Simulation summary

formula; space group; case; method; remark; result
hydroxylated bixbyite Y2O3(111) slab carrying 3.1 bridge-bonded OH per nm²; -; gain peak (mostly the O-H stretch of OH bonded to three Y) in the infrared difference spectrum (after less before, reacting groups only, field normal to the surface, 20 cm-1 line width) of the step O-H* + MoO2Cl2 → O-MoO2Cl* + HCl, cell area 1.9 nm²; r2SCAN+rVV10; "such values missed their lab check in r2SCAN+rVV10; the product may have lower forms"; band position (harmonic approximation) 3823 cm⁻¹
nickel (Ni); Fm-3m; unsupported (111) film with a thickness of 3 nm, made, 15-atomic-layer-thick film; r2SCAN on rescaled PBEsol geometries; not checked against measurements; "energy per atom relative to the bulk crystal at 0 K 0.092 eV/atom; surface excess energy based on nominal area at 0 K 2.10 J/m^2"
the reaction Al(acac)(CH3)2* → Al(CH3)2* + acac* on Mo(111); -; acac: acetylacetonate; rev-vdW-DF2; this method missed its lab check; "intrinsic activation energy of the surface step, from the adsorbed reactant 0.55 eV; saddle-point energy with respect to the gaseous reactant -2.87 eV"
gas-phase dissociation Zr(OMe)4(SMe2) → Zr(OMe)3(SMe2) + OCH3; -; -; B2GP-PLYP-D3(BJ)//ωB97X-D3(BJ); not checked against measurements; bond dissociation energy (BDE) at 0 K 4.91 eV
tantalum mononitride (TaN); P-6m2; Bi-on-N substitution, chemical-potential range limited by precipitation of the pure elements or by vacancies forming spontaneously, without other compounds as competing phases; RPBE on r2SCAN geometries; not checked against measurements; "solution energy of Bi under Ta-rich conditions, relative to bulk Bi 11.00 eV; solution energy of Bi under N-rich conditions, relative to bulk Bi 12.89 eV"
unfunctionalized MgO(100); -; ordered monolayer of the amine C10H6F17N (R-NH2 → RNH2*, R = 1H,1H,2H,2H-perfluorodecyl), 3.25 × 10¹⁴ molecules/cm², 2 per cell; r2SCAN+rVV10 on rev-vdW-DF2 geometries; not checked against measurements; monolayer formation energy per molecule from the uncoated substrate and the vapor (negative values favorable) -1.51 eV
hexagonal gallium(III) nitride; -; Fe interstitial, spin magnetic moments of 5 and 4 μB in charge states +3 and +2, respectively; r2SCAN; "one charge would lose its carrier to a band; this method missed its lab check"; "(+3/+2) CTL above the VBM -0.10 eV; (+3/+2) CTL below the CBM 2.47 eV"
pristine (111) facet of Ag; -; ordered monolayer of the sulfonic acid C10H5F17O3S (R-SO3H → RSO3* + ½ H2, R = 1H,1H,2H,2H-perfluorodecyl); r2SCAN+rVV10 on rev-vdW-DF2 geometries; this kind of calculation missed its lab check; surface density that minimises the energy per adsorbed molecule (2.32, 2.78 and 3.47 compared) 3.47 molecules/nm²
reaction Ru(acac)2* + H* → Ru(acac)* + Hacac* on Al/Ru-terminated RuAl(110); -; Hacac: acetylacetone (enol), acac: acetylacetonate; r2SCAN+rVV10//rev-vdW-DF2; "this method puts whole depositions too far uphill; the slab's lower magnetic state isn't used"; reaction energy E_rxn, non-interacting separate adsorbates 0.83 eV
non-crystalline SiOCN with 11 atom % H (represented by Si40O40N18C10H14); -; reaction Si-O + HCl → Si-Cl + H-O of one molecule with one Si-O bond, at one 1.66 Å bond picked as typical, with the attacked Si bonded to 2 O, 1 N and 1 C, and the leaving O to 2 Si at an angle of 120° to the bond, at the transition state; r2SCAN+rVV10; "the glass is a bond-switching model; the highest of 2 saddles"; "Si(attacked)–O(leaving) distance 2.75 Å; Si(attacked)–Cl(molecule) distance 2.08 Å; Cl(molecule)–H(transferred) distance 2.90 Å; distance between the leaving O and the transferred H 0.97 Å"
diffusion of the pair of substitutional Si and a vacancy on Al sites along the coincidence interface of Al-terminated θ-CuAl2(001) with O-terminated α-quartz SiO2(0001); -; domain-matched at 3:5 surface unit cells, 15° twist, SiO2 carrying strains of 3.5% and -0.4%; r2SCAN; "this method missed its lab check; an idealized interface; a path might leave an antisite behind; may depend on the cell's width"; "migration barrier Em, [010] direction 1.90 eV; migration barrier Em, [-100] direction 1.90 eV; minimum migration barrier over directions, relative to the bulk value 1.15 eV; migration barrier in the easiest direction minus the bulk's, plus the segregation energy -0.67 eV"
V_Si near the HfSiO4/Si(001) interface; -; at a depth of 4.6 Å in the Si from interface 1, between its upper (001) surface and HfSiO4, site bound to 4 Si; HSE06; one site in one model; "total spin magnetization in charge state -2 0.00 Bohr magnetons; R_min(Si-Si) across the vacancy (charge -2) 2.56 Å"